Computed values

1. amorphous InGaZnO4 of low density (5.53 g/cm³), O atom (bonded to 1 In and 2 Zn at 1.91 to 2.05 Å), defect-free, quenched sample 3: r2SCAN with semicore states (remark: such values missed their lab check; a learned potential made the glass) ¹⁷O quadrupolar coupling constant C_Q 5.04 MHz